Computed values

| crystal | symmetry | functional | energy of formation [eV per atom] |
|---|---|---|---|
| LuN4Ti3 | Pm-3m | PBEsol | -1.82 |